Formula  Functional  Remark  Result
Si₂CN₄(100) contacted by ZrSi₂(010)  r2SCAN+rVV10 with HSE06 band edges  this method failed a lab check: a barrier's change between two metals on one substrate  ΦBn 2.76 eV; ΦBp 3.01 eV
Sr₃SiO(010) contacted by Nb(100)  r2SCAN+rVV10 with HSE06 band edges  this method failed a lab check: a barrier's change between two metals on one substrate  ΦBn 0.575 eV; ΦBp 0.108 eV
a-Hf₀.₇Si₀.₃O₁.₇₁N₀.₁₉/4H-SiC  r2SCAN with hybrid band edges  a learned potential made the glass; this method failed a lab check: barrier for electrons  conduction band step from 4H-SiC to Hf₀.₇Si₀.₃O₁.₇₁N₀.₁₉ 1.22 eV
MoSSe monolayer (S side down) in contact with NiTe₂  r2SCAN+rVV10 with HSE06 band edges  this method failed a lab check: a barrier's change between two contacts, against spectra  ΦBn 0.396 eV; ΦBp 1.55 eV
monolayer WS2 on Mg(10-10)  r2SCAN+rVV10 with HSE06 band edges  this method failed a lab check: a barrier's change between two contacts, against spectra  ΦBn 0.394 eV; ΦBp 1.67 eV
CaMg₂Bi₂(101̄1) contacted by TiN(100)  r2SCAN+rVV10 with HSE06 band edges  this method failed a lab check: a barrier's change between two metals on one substrate  ΦBn 0.546 eV
SrS(100) contacted by Cu₆Sn₅(110)  r2SCAN+rVV10 with HSE06 band edges  this method failed a lab check: a barrier's change between two metals on one substrate  ΦBn 1.11 eV; ΦBp 2.31 eV
BaHfN₂(001) contacted by Ag(100)  r2SCAN+rVV10 with HSE06 band edges  this method failed a lab check: a barrier's change between two metals on one substrate  ΦBn 1.06 eV; ΦBp 1.08 eV